Simulation summary

compound	symmetry	case	theory	result
TaRhNi₄	F4̄3m, #216	Ta(Ni)⁰, 24-atom simulation cell	MS2	D(E) averaged from about 0.4 eV below to about 0.4 eV above E_F 0.830 states/eV per atom
Y₂₁Se₁₂Cl₂	P1̄, #2	pair arrangement: intermediate	DFT (r2SCAN)	shortest Cl···Cl pair distance d_min 5.563 angstrom
NbNi2Al3	P4/mmm	-	TM	D(E) averaged from about 0.4 eV below to about 0.4 eV above E_F 0.417 states/eV per atom
SnN2	Pa-3	(001) surface, 10.2 Å film	HSE12s	computed band gap 1.19 eV
Ga₆N₂P₃As	Cm, #8	-	DFT (r2SCAN)	volume per atom 17.3 Å³/atom
Sc5PtNi4	P4/mmm	-	DFT (r2SCAN)	formation energy from the elements -0.65 eV atom⁻¹
VNbO₄	P2/c, #13	-	hybrid DFT (HSE06)	maximum atom-resolved spin moment 1.646 Bohr magnetons
LaYBiTe	R3m, #160	Bi(Y)⁰, 52-atom simulation cell	DFT (r2SCAN)	D(E) averaged from about 0.4 eV below to about 0.4 eV above E_F 0.437 states/eV per atom
Ta3Ru4Cu	Pmmm	-	DFT-LDA	D(E) averaged from about 0.4 eV below to about 0.4 eV above E_F 0.457 states/eV per atom
cubic AlSb	-	Hf(Al), substituted fraction x = 1/27	DFT (r2SCAN)	a-axis length 6.194 angstrom; average distance from the dopant site to its 4 nearest neighbors 2.788 angstrom; relative change in volume per atom 0.809 %
CdZn2O3	Cc	-	hybrid DFT (HSE06)	computed band gap 1.73 eV
Sr2Au3Ga6	P31m	neutral Sr vacancy, 33-atom cell	DFT (PBEsol)	D(E) averaged from about 0.4 eV below to about 0.4 eV above E_F 0.413 states/eV per atom